Computed values

When the Ca-Mg pair (Ca_Al–Mg_Al) in wurtzite aluminum nitride (charge +1, spin 3/2, about Cs symmetry, nucleus: Al with 4 N at 1.86 to 1.90 Å, 5.24 Å from the atom with the most spin, mean of 2 alike) is calculated with PBEsol on HSE06 geometries (remark: a state with opposed spins is lower; the ground state is unsure), the ²⁷Al quadrupolar coupling constant is 4.58 MHz and the local spin population from Voronoi analysis is -0.001 electrons.
When the Ga-Si pair (Ga_Al–Si_Al) in α-alumina (charge 0, spin 1/2, about C3 symmetry, nucleus: Al with 6 O at 1.84 to 2.01 Å, 3.31 Å from the atom with the most spin, mean of 3 alike) is calculated with r2SCAN on HSE06 geometries (remark: this charge is never the stable one), the ²⁷Al quadrupolar coupling constant is -4.99 MHz and the local spin population from Voronoi analysis is 0.001 electrons.